Calculated properties

reduced-density amorphous InGaZnO4 (ρ = 5.24 g cm⁻³), In atom (bonded to 5 O; 3.26 Å from the defect) at interstitial H (charge -1; as a hydroxyl; nearest metals Ga at 2.5 Å, In at 2.6 Å, In at 2.9 Å, Ga at 2.9 Å and In at 3.0 Å) | r2SCAN meta-GGA (remark: not checked against measurements; a learned potential made the glass; metals trap two of the electrons, and in HSE06 such forms are almost never as stable as charge +1; includes a lasting rearrangement of the glass; without the cell's charged background, about 0.2 eV higher per unit of positive charge; with the core hole its sign may differ) | initial-state In 1s binding-energy shift (relative to its element's mean in the defect-free film) 0.18 eV | initial-state In 1s binding-energy shift (relative to the same atom without the defect) 0.27 eV